Calculated properties

Within r²SCAN+rVV10, a metal-ferroelectric-metal stack of (001)-oriented P4mm PbZr0.5Ti0.5O3 and Pd(001) electrodes at zero bias (16 cation planes thick, ending in (Zr,Ti)O2 below and PbO above, ordered alloy, fcc Pd strained to fit the film, single domain, polarized away from the top interface, at the interface that the polarization points toward) (remark: not checked against measurements; an interface reacted) is found to have an areal density of contacts from the film's O to the electrode's Pd of 12.6 per nm², a shortest length of contacts from the film's O to the electrode's Pd of 2.38 Å, a mean length of contacts from the film's O to the electrode's Pd of 2.38 Å, an areal density of contacts from the film's Zr to the electrode's Pd of 12.6 per nm², a shortest length of contacts from the film's Zr to the electrode's Pd of 2.84 Å and a mean length of contacts from the film's Zr to the electrode's Pd of 2.84 Å.